Simulation summary

At the DFT-r2SCAN level, MgZr2Au2 (P4/mbm) shows an E_form of -0.53 eV atom⁻¹.
According to r²SCAN+U, RbK2NpCl6 (P21/c) has an E_form of -2.32 eV atom⁻¹.
At the r²SCAN+U level, Ag2FeScO4 (P-3m1) shows an E_form of -1.86 eV atom⁻¹.
According to DFT-r2SCAN, TaV2Ge6 (C222) has an E_form of -0.14 eV atom⁻¹.